PRuTa [Pnma], (001) surface plane, Ru-terminated, with P beneath
functional: r2SCAN meta-GGA
displacement of surface ruthenium atoms away from the middle of the slab: -0.19 Å

RuV3Zr2 [P63/mmc], (0001) surface plane, Zr-terminated, with 3 V beneath
functional: r2SCAN meta-GGA
work function: 3.0 eV

ordered Mg0.75Zn0.25Se [P-43m], Zn_{Se}
functional: HSE06 hybrid DFT
charge-state transition level (2+/4+) referenced to the VBM: 0.44 eV
charge-state transition level (2+/4+) under the CBM: 2.81 eV
charge-state transition level (+/2+) referenced to the VBM: 2.02 eV
charge-state transition level (+/2+) under the CBM: 1.23 eV
charge-state transition level (0/+) referenced to the VBM: 2.16 eV
charge-state transition level (0/+) under the CBM: 1.09 eV

ordered Mg0.5Zn0.5Se [P-4m2], (100) surface plane, MgSe-terminated, with ZnSe beneath, from the bulk band edges
functional: r²SCAN+rVV10
CBM depth below vacuum: 3.6 eV

BeB2C2 [Pmmn], (010) surface, ending in Be over B4C4
functional: r2SCAN meta-GGA
computed forbidden gap width at the crystal surface: 0.42 eV

BaTi2O5 (barium dititanate) [Pnma], F_{O}, direct coordinates 0.1 0.25 0.92, Wyckoff symbol 4c
functional: r²SCAN with HSE06 band edges
remark: further charges may be stable
zero-phonon line energy E_ZPL for capture of a hole by the defect with charge 0: 3.83 eV
reorganisation energy λ for hole capture by a centre of charge 0: 0.83 eV
average phonon energy ⟨ħω⟩ for hole trapping at a defect of charge 0: 85 meV
lower bound to the Huang-Rhys S factor for hole capture at a centre in charge state 0: 9.7
classical activation barrier to radiationless hole capture at a centre of charge 0: 2.74 eV
emission peak energy for radiative hole capture in charge state 0: 3.01 eV

SrCaYRuO6 [Pc], (011) surface, ending in half a plane of Y over CaO and, on the other side, ending in half a plane of Y over O
functional: r2SCAN meta-GGA
mean surface energy γ: 1.57 J/m2
height of occupied surface states above the valence-band maximum (VBM): 0.56 eV
directionally averaged mean tensile surface stress f: 0.3 N/m

CoGaPr [Pnma], (100) surface plane, Pr-terminated, with Co beneath
functional: r2SCAN meta-GGA
work function: 2.5 eV

Cu4Pd [P42/m], V_{Pd} (q = 0), under palladium-rich conditions
functional: r2SCAN meta-GGA
E_form: 1.6 eV

C3Ti2V2 [C2/m], v_{C} (q = 0), Wyckoff 2a, (x, y, z) = (0, 0, 0), C-rich chemical potentials
functional: r2SCAN meta-GGA
E_form: 2.1 eV

HKO8P2Zr [P2/c], K_{i}, under the most favorable growth conditions for the defect
functional: r²SCAN with HSE06 band edges
remark: further charges may be stable
defect formation energy of the +1 charge state for EF at the valence band edge: -2.36 eV
defect formation energy of the 0 charge state for EF at the valence band edge: 2.44 eV

MnCo0.75Ni0.25Si [Pnma], disordered solid solution
functional: r2SCAN meta-GGA
formation enthalpy: -0.5 eV per atom

quadruple perovskite LaMn7O12 [C2/m]
functional: r²SCAN+U
cell volume per atom: 11 A^3/atom

C14H8Cu2N6O [C2/c], Cu vacancy, in equilibrium with the phases into which the crystal would decompose
functional: r²SCAN+rVV10 with HSE06 band edges
remark: further charges may be stable
ΔHf (EF = E_VBM + Eg/2): 2.48 eV

Mg2GeO4 [Imma], interstitial Mg, in the growth that favours it most
functional: r²SCAN with HSE06 band edges
remark: further charges may be stable
defect formation energy of the +2 charge state for EF at the valence band edge: -2.30 eV

Nb2Ga0.75Sn0.25C [P63/mmc], random alloy
functional: r2SCAN meta-GGA
formation enthalpy: -0.6 eV per atom